Computed values

Compound, Symmetry, System, Functional, Remark, Result
Lu6RuO12, R-3, -, HSE06, "doubtful: the run may have ended in a false, metastable or unconverged electronic or spin state", density of states within about 0.4 eV of the Fermi level 0.309 states/eV per atom; spin polarisation near the Fermi level 61.50 %
ScCu2Al, No. 225, "neutral Cu on the Al site, 32 atoms per supercell", r2SCAN, -, density of states within about 0.4 eV of the Fermi level 0.419 states/eV per atom
Hf2Pt2Se5Te3, Pm, "As substituting for Se (site 3 of 5), 1 in 10", rVV10, -, density of states within about 0.4 eV of the Fermi level 0.278 states/eV per atom
HfTa3C2, P-3m1, "Na substituting for Hf, 25% Na", LDA, -, density of states within about 0.4 eV of the Fermi level 0.568 states/eV per atom
YSc5Rh3Pd3, Imm2, -, r2SCAN, -, density of states within about 0.4 eV of the Fermi level 0.553 states/eV per atom; shear modulus (Hill average) 36.90 GPa; Young's modulus (Hill average) 101.0 GPa; energy of mixing from Sc2RhPd and Y2RhPd in the Fm-3m structure 16.23 meV/atom; Poisson's ratio (Hill average) 0.368; longitudinal speed of sound in a polycrystal 4.911 km/s
Hf2TaSe3Te3, P1, -, r2SCAN+D3(BJ), -, density of states within about 0.4 eV of the Fermi level 0.371 states/eV per atom
VWMoRu, No. 216, "Ti on the vanadium site, substitution level 1/8", r2SCAN, -, density of states within about 0.4 eV of the Fermi level 0.880 states/eV per atom
Ni7Si, No. 225, "neutral Si-site vacancy, 32 atoms per supercell", r2SCAN+rVV10, -, density of states within about 0.4 eV of the Fermi level 0.983 states/eV per atom; spin polarisation near the Fermi level -61.09 %; largest spin moment on one atom 0.808 μB